BEEF-vdW run on stibnite Sb2S3 (Pnma) (remark: without LO-TO splitting) finished: highest phonon wavenumber at q = 0 (without LO–TO splitting) = 331 1/cm
RPA run on o-LiBH4, on the r2SCAN structure finished: atomisation energy per atom = 3.08 eV per atom